| compound | symmetry | theory | calculated energy gap [eV] |
|---|---|---|---|
| CuHf6Te2 | P-62m | vdW-DF3-opt1 | 0.00 |
| GaAlCoIr2HfTi2 | I212121 | PBEsol | 0.00 |